{"compound": "scandium indium aluminum nitride ScIn2Al2N5", "space_group": "Cm, No. 8", "method": "hybrid DFT (HSE06)", "volumetric mass density [g/cc]": 5.091, "average distance from each atom to its closest neighbor [Å]": 1.979, "lattice parameter along the a axis [Å]": 10.93, "unit-cell parameter b [Å]": 3.315, "c-axis length [Å]": 8.206, "β angle of the conventional unit cell [°]": 119.0}